DFT results

Compound	Theory	Zr-Cl bond length in the transition state (breaking bond) [Å]	ν‡ (magnitude of the imaginary frequency, fixed slab) [cm-1]	net QTAIM charge on the adsorbate in the transition state [e]	ZPE difference between transition state and initial state [eV]
surface reaction ZrCl2* → ZrCl* + Cl* on aluminum-terminated D023-ZrAl3(110)	rev-vdW-DF2	3.36	80	-0.27	-0.01